Computed values

formula & space group & system & method & remark & result \\
\hline
orthorhombic CoIr$_{2}$W & #38 & - & MS-B86bl & - & DOS near E$_{F}$ (about ±0.2 eV) 0.501 states/eV per atom; spin polarization P close to the Fermi level 14.83 %; largest local spin magnetic moment μ$_{spin}$ 1.289 μB \\
hexagonal ZnMn$_{3}$Ge$_{2}$ & #191 & keeping the Mn$_{3}$SnGe$_{2}$ lattice & DFT (PBEsol) & - & DOS near E$_{F}$ (about ±0.2 eV) 0.790 states/eV per atom; spin polarization P close to the Fermi level -15.57 %; largest local spin magnetic moment μ$_{spin}$ 2.268 μB; magnetocrystalline anisotropy energy (MAE, easy axis positive) -0.098 meV/atom; MCA energy density (+ easy axis, − easy plane) -1.017 MJ/m³; m$_{L}$ (most magnetic element) 0.011 μB \\
orthorhombic AgIn$_{2}$Sb & #38 & - & DFT (PBEsol) & - & DOS near E$_{F}$ (about ±0.2 eV) 0.378 states/eV per atom; average Fermi velocity 7.000 10⁵ m/s \\
tetragonal NiCo$_{2}$Fe & #119 & (001) biaxial strain, ε$_{∥}$ = +1.6%, ε$_{⊥}$ = 0 & HISS & doubtful: the cells may be in different spin or electronic states, so their differences needn't come from the stated change & DOS near E$_{F}$ (about ±0.2 eV) 0.278 states/eV per atom; spin polarization P close to the Fermi level -29.69 %; largest local spin magnetic moment μ$_{spin}$ 3.453 μB \\